Compound, Symmetry, System, Method, Result
RbB₂F₇, C2, -, r2SCAN+rVV10, ρ_calc 2.91 g/cm^3; energy relative to competing phases 8 meV per atom; E_coh 5.13 eV atom⁻¹
LiBe2O2, R-3m, -, r2SCAN+rVV10, volume per atom 8 A^3/atom
HfSc₃Se₅, Cm, -, r2SCAN+rVV10, net magnetic moment μ 0.0 μB per atom
KMn2PSe, I4mm, "double counting: following, kelvin: 600", "PBEsol+DMFT at 600 K, paramagnetic", DMFT gap in the paramagnetic phase 1.5 eV; maximum persistent local magnetic moment along one axis in the paramagnetic state (DMFT) 4.6 μB; largest instantaneous local magnetic moment along one axis from DMFT 4.62 μB
D023 zirconium trialuminide, I4/mmm, -, r2SCAN meta-GGA, width of the spectral range with hyperbolic behavior 0.00 eV; lightness L* 81; red–green coordinate a* -1; lowest principal plasma energy 3.52 eV; reflectance difference between polarizations at 250 nm 2 points
NbBO4, I41/a, -, r2SCAN meta-GGA, electronic contribution to the dielectric constant from r2SCAN 6.08
Ba₃K₃SbP₂, P-62m, -, r2SCAN meta-GGA, optical permittivity ε_opt 7.24
Cd₂SrSb₂, P-3m1, -, r2SCAN meta-GGA, optical permittivity ε_opt 12.92
InSmSe₂, R-3m, "temperature: 300, carriers: holes, doping: 19", perturbation theory (PBEsol), electronic dielectric constant supplied to AMSET 10.4
AuK₃Po₂, R-3c, -, r2SCAN+rVV10, ρ_calc 4.77 g/cm^3; energy relative to competing phases 14 meV per atom; E_coh 2.74 eV atom⁻¹
ZrSnPo, P4/nmm, -, r2SCAN meta-GGA, "smallest principal value of the phonon-limited resistivity tensor at room temperature 26.67 μΩ-cm; electrical resistivity anisotropy ratio (max/min) 7.35; phonon-limited resistivity at 77 K from the Ziman formula (r2SCAN) 6.31 μΩ-cm; phonon-limited temperature coefficient of resistivity α (r2SCAN, 300 K) 0.36 % per K; Drude mean free time of electrons at room temperature from the r2SCAN functional 33.1 fs; intraband plasma energy at the r2SCAN level 1.99 eV"
CaYRu4Si4, P4/mmm, -, anisotropic Eliashberg theory in PBEsol, anisotropic Eliashberg T_c 0.0 K